Calculations on YBiO4 (space group C2/c) with HSE06 hybrid DFT yield a formation energy from the elements of -2.02 eV per atom. Calculations on Ag2CdGeTe3S (space group P1, no. 1) with revPBE0 (remark: doubtful: it includes the strain energy of another functional's geometry) yield a ΔE_mix vs. I-4 Ag2CdGeTe4 and I-4 Ag2CdGeS4 of 17.55 meV per atom.